Computed values

CaClPSr [P3m1, trigonal] by mTASK (remark: doubtful) => direction-averaged hole mass mh (harmonic mean) 1.594 m_e
Cd5PbS4Te2 [P1, triclinic] by r2SCAN meta-GGA => direction-averaged hole mass mh (harmonic mean) 0.851 m_e, GH 10.01 GPa, E_VRH 27.75 GPa, ω_max(Γ) of the simulation cell 284.1 cm⁻¹, energy of mixing ΔE_mix (reference states: PbCd5S6 and PbCd5Te6, both in space group R3) 3.865 meV/atom, Poisson's ratio (Voigt–Reuss–Hill average) 0.386
AsCaMg2P [P3m1, trigonal], superlattice period 1 + 1 by DFT (PBEsol) => direction-averaged hole mass mh (harmonic mean) 0.291 m_e, GH 40.54 GPa, E_VRH 98.21 GPa, ω_max(Γ) of the simulation cell 309.2 cm⁻¹, Poisson's ratio (Voigt–Reuss–Hill average) 0.211, speed of sound (longitudinal, polycrystalline) 6.146 km/s
Cl4CsNa2Tl [P2/m, monoclinic] by DFT (PBEsol) => direction-averaged hole mass mh (harmonic mean) 1.354 m_e, GH 9.59 GPa, E_VRH 24.93 GPa, Poisson's ratio (Voigt–Reuss–Hill average) 0.299, speed of sound (longitudinal, polycrystalline) 2.958 km/s
AlLaO8Ta2 [Imm2, orthorhombic] by DFT (PBEsol) => direction-averaged hole mass mh (harmonic mean) 1.277 m_e, GH 45.85 GPa, E_VRH 125.0 GPa, Poisson's ratio (Voigt–Reuss–Hill average) 0.363, speed of sound (longitudinal, polycrystalline) 5.548 km/s
AlGaSe3 [Cmc21, orthorhombic] by rVV10 => direction-averaged hole mass mh (harmonic mean) 0.407 m_e, GH 18.00 GPa, E_VRH 46.65 GPa, Poisson's ratio (Voigt–Reuss–Hill average) 0.296
ScAlN2 [R3m], at 16 GPa by DFT-LDA (remark: doubtful) => direction-averaged hole mass mh (harmonic mean) 3.271 m_e
ordered W0.5Mo0.5S0.5Se1.5 [Pmn21, orthorhombic] by r2SCAN meta-GGA => direction-averaged hole mass mh (harmonic mean) 0.879 m_e
YBi3O4Se2 [Amm2] by r2SCAN meta-GGA => direction-averaged hole mass mh (harmonic mean) 0.547 m_e, ω_max(Γ) of the simulation cell 522.2 cm⁻¹, energy of mixing ΔE_mix (reference states: Bi2O2Se and Y2O2Se, both in space group I4/mmm) 1.794 meV/atom
HfMgO4Zn [Cm, monoclinic] by PBEsol+U => direction-averaged hole mass mh (harmonic mean) 1.070 m_e
Cd2Pb3S3Te2 [R3m, rhombohedral] by r2SCAN meta-GGA => direction-averaged hole mass mh (harmonic mean) 0.511 m_e
BeTe2Zn [I-42d, tetragonal] by WC => direction-averaged hole mass mh (harmonic mean) 0.249 m_e